First-principles data

HSE run on rhombohedral BiSe3Si (space group R-3), substitutional Cl on the Se site finished: transition level above valence band (+1/-1) = 0.76 eV, transition level below conduction band (+1/-1) = 0.54 eV
r2SCAN+rVV10 with HSE06 band edges run on cubic cesium hexachloroplatinate (100) on trigonal germanium dioxide (10-11) (remark: this method missed its lab check) finished: conduction offset (film less substrate) = 0.86 eV
r2SCAN+rVV10 run on I4/mmm HfH2(112) on P43212 Y2Ge2O7(001) finished: interface dipole = -0.38 eV
r2SCAN with HSE06's shift run on a-As47Te53 finished: theoretical Tauc gap = 0.910 eV, refractive index at 1550 nm = 3.902